TaWSSe3 (P3m1) | revPBE | D(E) averaged from about 0.2 eV below to about 0.2 eV above EF: 0.441 states/eV per atom
Cu2Co (C2/m, no. 12), on the lattice of PtCu2 | GGA-PBEsol | D(E) averaged from about 0.2 eV below to about 0.2 eV above EF: 0.999 states/eV per atom | DOS spin polarization near EF: -66.26 % | largest atomic spin magnetic moment: 1.777 Bohr magnetons
WZn6TeN8 (Pm, no. 6), +1.2% uniaxial strain along [001] | GGA-PBE | elastic strain energy: 0.997 meV per atom | uniaxial stress (+ tensile, − compressive): 2.070 GPa
Sn3In3ZrSr (P4mm, no. 99) | GGA-PBEsol | D(E) averaged from about 0.2 eV below to about 0.2 eV above EF: 0.547 states/eV per atom
LaAl6 (Pm-3m) | rSCAN (remark: doubtful: the average over energy may be far from the value at the Fermi level itself, and can even change the other way) | D(E) averaged from about 0.2 eV below to about 0.2 eV above EF: 1.851 states/eV per atom
ScMgTe2I (I-4m2, no. 119) | GGA-PBEsol (remark: without LO-TO splitting) | top zone-centre optical mode: 279 cm^-1
Ni4CaSrO8 (Pmmn, no. 59) | PBE+U | E_form: -1.65 eV per atom
B2 CoFe (Pm-3m) | PW91 | D(E) averaged from about 0.2 eV below to about 0.2 eV above EF: 0.750 states/eV per atom | ⟨vF⟩: 3.769 10⁵ m/s | DOS spin polarization near EF: -57.89 % | largest atomic spin magnetic moment: 2.756 Bohr magnetons; vs expt.: ordered moment = 3 μB (B2, for Fe, ordered alloy, approximate value, polarised neutron diffraction)